crystal  symmetry  case  method  remark  result
gas-phase reaction NiCl → Ni + Cl  -  -  a collision-limit estimate on PBE0-D3(BJ)  not checked against measurements; a ground state's spin is unsure  log10 of the upper limit to the high-pressure-limit rate constant (s⁻¹) at 200 °C -25.2; log10 of the upper limit to the high-pressure-limit rate constant (s⁻¹) at 300 °C -18.2; log10 of the upper limit to the high-pressure-limit rate constant (s⁻¹) at 400 °C -13.2
bare monoclinic HfO2(-111)  -  reaction Hf(acac)2* + Hacac(g) → Hf(acac)3* + H* (on O) at a top Hf atom (originally bonded to 6 O), 1.31 nm² cell  RPBE//r2SCAN+rVV10  not checked against measurements; a state may be metastable; crowded by its periodic images; the last uptake includes an O atom's return to its site  reaction energy of the ligand uptake step 0.87 eV
orthorhombic TiSi2 (titanium disilicide)  Fddd  (101)-oriented surface, C54 structure, b < a < c setting, 17.8 Å thick slab, relaxed (1×1) surface cell, cleaved at an interlayer spacing of 1.03 Å, both surfaces Si-terminated, Si atom 0.41 Å below the topmost atom  r2SCAN meta-GGA  -  atomic displacement along the outward surface normal from the bulk-truncated position -0.11 angstrom; in-plane displacement from the bulk position 0.11 angstrom; Bader charge -0.68 e; closest Si–Si separation 2.329 angstrom
the gas-phase reaction CHCCHCCCHCHO → CHCCHCCCHCO + H  -  -  CCSD(T)//PBE0-D3(BJ)  not checked against measurements  enthalpy of reaction at 298 K 316.1 kJ/mol
a-Al2O3 with a surface OH coverage of 7.2 per nm²  -  reaction triazole* → triazole at a full inhibitor layer of 1,2,4-triazole (bound by triazole + OH* → C2H2N3* + H2O; 2.7 per nm²), surface cell area 1.11 nm²  transition-state theory on ωB97M-V//r2SCAN+rVV10  r2SCAN+rVV10 missed its lab check on layers' densities and losses; one patch of a glass that a learned potential made; the saddle may be that of another motion; the slab has a lower form  Arrhenius E_a of the forward reaction at 250 °C 0.83 eV; log10(k_f/s⁻¹) at 250 °C 5.7; log k_b (base 10, backward reaction, s⁻¹) at 250 °C 10.6
a-HfO2 with a surface OH coverage of 6.7 per nm²  -  diethyl sulfide adsorbed, 1.19 nm² periodic slab, gas held at 10 Pa  transition-state theory on HSE06-D3(BJ)//r2SCAN+rVV10  not checked against measurements; one patch of a glass that a learned potential made  log10 of the fractional coverage of physisorbed or chemisorbed intact molecules in equilibrium with the gas at 250 °C, not counting reactions -0.6
gas-phase reaction AsH2(hmds) → AsH2 + hmds  -  hmds: bis(trimethylsilyl)amido  a collision-limit estimate on r2SCAN-D4//PBE0-D3(BJ)  not checked against measurements  log10 of the upper limit to the high-pressure-limit rate constant (s⁻¹) at 200 °C -8.9; log10 of the upper limit to the high-pressure-limit rate constant (s⁻¹) at 300 °C -3.9; log10 of the upper limit to the high-pressure-limit rate constant (s⁻¹) at 400 °C -0.5
clean ruthenium (0001) surface  -  reaction Hf(OtBu)4 → C16H35HfO4* + H* (by C-H scission; Hf(OtBu)4 = tetrakis(tert-butoxo)hafnium) at a full inhibitor layer of butanethiol (bound by BuSH → C4H9S* + ½ H2; 5.7 per nm²), 1.57 nm² periodic slab, gas held at 10 Pa  transition-state theory on r2SCAN+rVV10  not checked against measurements; from a constrained structure, not a true saddle; the inhibitors move aside, over an unknown barrier; with estimated vibrations  Arrhenius activation energy E_a with the adsorbed state as initial state, T = 250 °C 4.42 eV; log10 of the frequency factor for reaction of the adsorbed molecule in s⁻¹ at 250 °C 11.4; lg(k/s⁻¹) for the reaction starting from the adsorbed state, 250 °C -31.2; log10 of the fraction of impinging molecules that react at 250 °C -45.6
cristobalite-like germanium diselenide  I-42d  tantalum substitutional on germanium  DD-RSH-CAM  spin-orbit coupling matters here, and is left out; less sure for a partly filled d or f shell; this method missed its lab check  (0/+1) thermodynamic transition level above the valence band edge 1.25 eV; (0/+1) thermodynamic transition level below the conduction band edge 1.62 eV; (-2/0) thermodynamic transition level above the valence band edge 2.04 eV; (-2/0) thermodynamic transition level below the conduction band edge 0.83 eV
amorphous Si3N4 with 4.3×10¹⁴ cm⁻² NH2 and 4.3×10¹⁴ cm⁻² NH  -  tricarbonyl(trimethylenemethane)ruthenium adsorbed on a full inhibitor layer of butylamine (bound by BuNH2 → C4H11N*; 1.7 per nm²), less one molecule per cell,, surface cell area 1.16 nm²  transition-state theory on HSE06-D3(BJ)//r2SCAN+rVV10  not checked against measurements; one patch of a glass that a learned potential made; the slab has a lower form; with estimated vibrations  Arrhenius parameter E_a of molecular desorption at 250 °C 0.70 eV; decadic logarithm of the molecular desorption rate constant in s⁻¹ at 150 °C 9.2; decadic logarithm of the molecular desorption rate constant in s⁻¹ at 250 °C 10.8; decadic logarithm of the molecular desorption rate constant in s⁻¹ at 350 °C 11.9
GaN (gallium nitride)  -  vacancy–aluminum complex (V_Ga–Al_Ga), charge -2, spin 1/2, about C1 symmetry, nucleus: N with 4 Ga at 1.94 to 1.96 Å, 2.97 Å from the atom with the most spin  r2SCAN on HSE06 geometries  -  ¹⁴N quadrupole coupling constant e²qQ/h -0.05 MHz; net spin within the atom's Voronoi cell 0.038 electrons
gas-phase reaction Cu(thd)2 + H2O → Cu(OH)(thd) + Hthd  -  thd: 2,2,6,6-tetramethyl-3,5-heptanedionato  PBE0-D3(BJ)  not checked against measurements  enthalpy of reaction at 298 K 101.4 kJ/mol; reaction entropy at 298 K and 1 bar 65 J/(mol K)